{"compound": "Ti4Nb3Pt2 intermetallic", "space_group": "P-3m1, #164", "system": "(10-10) facet, 7.7 Å thick film", "method": "DFT (LDA)", "vacuum work function [eV]": 4.15}
{"compound": "CoPt3Ni2 intermetallic", "space_group": "C2/m, #12", "system": "(100) facet, 12.9 Å thick film", "method": "DFT (r2SCAN)", "vacuum work function [eV]": 4.99}
{"compound": "yttrium titanium germanide YTiGe", "space_group": "I4/mmm, #139", "system": "(100) facet, 6.0 Å thick film", "method": "hybrid DFT (HSE06)", "vacuum work function [eV]": 3.68}
{"compound": "IrCo intermetallic", "space_group": "Pnma, #62", "system": "(001) facet, 10.3 Å thick film", "method": "r2SCAN+rVV10", "vacuum work function [eV]": 4.98}
{"compound": "titanium selenide Ti2Se", "space_group": "C2/m, #12", "system": "(100) facet, 13.7 Å thick film", "method": "r2SCAN+SOC", "vacuum work function [eV]": 4.14}
{"compound": "TiFeCoGa intermetallic", "space_group": "F-43m, #216", "system": "(110) facet, 6.1 Å thick film", "method": "DFT (PBEsol)", "vacuum work function [eV]": 4.65}
{"compound": "palladium gold tin antimonide Pd3AuSn2Sb6", "space_group": "R-3, #148", "system": "(0001) facet, 3.8 Å thick film", "method": "DFT (r2SCAN)", "vacuum work function [eV]": 4.71}
{"compound": "zirconium niobium nitride Zr3Nb2N5", "space_group": "C2/m, #12", "system": "(100) facet, 13.8 Å thick film", "method": "DFT (r2SCAN)", "vacuum work function [eV]": 4.55}
{"compound": "ordered Hf0.75Zr0.25S0.5Se1.5", "system": "neutral Hf vacancy (V_{Hf}) (site 1 of 3) in a sheet, supercell of 36 atoms", "method": "DFT (r2SCAN)", "remark": "doubtful: the cell, or its vacuum, may be too small for this result", "vacuum work function [eV]": 6.35}
{"compound": "Co5NiAl6 intermetallic", "space_group": "P2/m, #10", "system": "(100) facet, 18.0 Å thick film", "method": "optB88-vdW", "vacuum work function [eV]": 4.76}
{"compound": "Sr2NiCu3Si2", "space_group": "P3m1", "system": "(11-20) surface, 6.1 Å film", "method": "r2SCAN+rVV10", "vacuum work function [eV]": 3.49}
{"compound": "NiCu4 intermetallic", "space_group": "I4/mmm, #139", "system": "(101) facet, 5.0 Å thick film", "method": "HISS", "vacuum work function [eV]": 4.45}
{"compound": "La4CSe3", "space_group": "P2/c, #13", "system": "(010) facet, 8.4 Å thick film", "method": "DFT (r2SCAN)", "vacuum work function [eV]": 2.62}
{"compound": "Sr2CaAu intermetallic", "space_group": "Pnma, #62", "system": "(010) facet, 20.6 Å thick film", "method": "HSE12s", "vacuum work function [eV]": 2.58}
{"compound": "Mo3Co3Al2", "space_group": "R32", "system": "(10-10) surface, 10.0 Å film", "method": "DFT (PBEsol)", "vacuum work function [eV]": 4.65}
{"compound": "YNi2CuGa4 intermetallic", "space_group": "R-3m, #166", "system": "(11-20) facet, 10.1 Å thick film", "method": "DFT (PBEsol)", "vacuum work function [eV]": 4.30}
{"compound": "Hf6ZrTi2 intermetallic", "space_group": "P6/mmm, #191", "system": "(10-10) facet, 12.6 Å thick film", "method": "hybrid DFT (HSE06)", "vacuum work function [eV]": 3.33}
{"compound": "Mn5Co intermetallic", "space_group": "Cmmm, #65", "system": "(100) facet, 7.0 Å thick film", "method": "DFT (LDA)", "remark": "doubtful", "vacuum work function [eV]": 4.52}
{"compound": "TiRuIrAl intermetallic", "space_group": "F-43m, #216", "system": "(110) facet, 10.7 Å thick film", "method": "hybrid DFT (HSE06)", "vacuum work function [eV]": 4.47}
{"compound": "barium niobium rhodium arsenide BaNbRhAs2", "space_group": "I-4m2, #119", "system": "(100) facet, 8.2 Å thick film", "method": "r2SCAN+SOC", "vacuum work function [eV]": 3.83}
{"compound": "Ca2YAg intermetallic", "space_group": "P4mm, #99", "system": "(110) facet, 7.7 Å thick film", "method": "hybrid DFT (HSE06)", "vacuum work function [eV]": 2.90}
{"compound": "Hf5CN4", "space_group": "I4/mmm", "system": "(110) surface, 9.0 Å film", "method": "N12", "vacuum work function [eV]": 2.02}
{"compound": "titanium niobium germanide TiNb4Ge3", "space_group": "I4/mcm, #140", "system": "(101) facet, 11.2 Å thick film", "method": "DFT (PBEsol)", "vacuum work function [eV]": 4.13}
{"compound": "Pt3Ni7", "space_group": "Pmm2", "system": "(110) surface, 8.4 Å film", "method": "DFT (LDA)", "vacuum work function [eV]": 5.41}
{"compound": "Zr6Zn5In intermetallic", "space_group": "Immm, #71", "system": "(001) facet, 6.5 Å thick film", "method": "DFT (PBEsol)", "vacuum work function [eV]": 3.75}
{"compound": "Ru5Rh", "space_group": "P-6m2", "system": "(11-20) surface, 4.0 Å film", "method": "DFT (PBEsol)", "vacuum work function [eV]": 4.57}
{"compound": "Rh5Zn intermetallic", "system": "(101) thin film, ~10 Å thick ({331} of the parent cubic lattice), outermost Rh replaced by Co", "method": "DFT (r2SCAN)", "remark": "doubtful", "vacuum work function [eV]": 4.38}
{"compound": "RhAl2 intermetallic", "space_group": "P-62m, #189", "system": "(10-10) facet, 6.1 Å thick film", "method": "DFT (r2SCAN)", "vacuum work function [eV]": 4.63}
{"compound": "NiAu2Zn2", "space_group": "C2/m", "system": "(001) surface, 15.9 Å film", "method": "DFT (r2SCAN)", "vacuum work function [eV]": 4.44}
{"compound": "neptunium sulfide NpS2", "space_group": "P4/nmm, #129", "system": "(001) facet, 22.4 Å thick film", "method": "PBEsol+SOC", "vacuum work function [eV]": 4.44}
{"compound": "Heusler ScCu2Ga", "space_group": "Fm-3m", "system": "(110) surface, 10.8 Å film", "method": "TASK", "vacuum work function [eV]": 3.59}
{"compound": "scandium manganese ruthenium silicide ScMnRuSi2", "space_group": "I-4m2, #119", "system": "(100) facet, 3.9 Å thick film", "method": "HSEsol", "vacuum work function [eV]": 4.13}